Computed values

InAl₂NP₂ (space group No. 156); PET-MAD-S 1.6+D3(BJ) (machine-learned potential); energy of formation: -0.39 eV per atom
ScBi₂GaO₆ (space group No. 148); MACE-MPA-0 (machine-learned potential); energy of formation: -2.06 eV per atom
PtNiSi (space group No. 216); SCAN (remark: doubtful: it includes the strain energy of another functional's geometry); energy of formation: -0.23 eV per atom
CoAg (space group No. 164); GGA-PBEsol (remark: doubtful: it includes the strain energy of another functional's geometry); energy of formation: 0.29 eV per atom
ordered Hf₀.₅Ti₀.₅Si₂ (space group No. 38); GGA-PBE (remark: doubtful: it includes the strain energy of another functional's geometry); energy of formation: -0.56 eV per atom
NaCl-type SnAs; r²SCAN; energy of formation: -0.06 eV per atom
Ca₃PVO₇ (space group No. 107); DFT-LDA (remark: doubtful: it includes the strain energy of another functional's geometry); energy of formation: -2.81 eV per atom
TiSiC2 (space group R3m); GGA-PBEsol; energy of formation: -0.09 eV per atom
TiCuAl₂ (space group No. 123); GGA-PBEsol; energy of formation: -0.40 eV per atom
Sc₃YB₂N₆ (space group No. 8); MACE-MPA-0 (machine-learned potential); energy of formation: -1.33 eV per atom
Sr₂IrPdO₆ (space group No. 87); DFT-LDA (remark: doubtful: it includes the strain energy of another functional's geometry); energy of formation: -1.84 eV per atom
ReSTe (space group No. 160); LDA+SOC (remark: doubtful: it includes the strain energy of another functional's geometry); energy of formation: -0.09 eV per atom
L12 Fe3Pd (space group Pm-3m); GGA-PBEsol; energy of formation: 0.10 eV per atom
ordered Mg₀.₂₅Zn₀.₇₅Se (space group No. 25); MACE-MPA-0 (machine-learned potential); energy of formation: -0.85 eV per atom
ScGe₂SbS₅ (space group No. 156); DFT-LDA; energy of formation: -0.81 eV per atom
ordered In₀.₂Al₀.₈P (space group No. 160); SevenNet-l3i5 (machine-learned potential); energy of formation: -0.54 eV per atom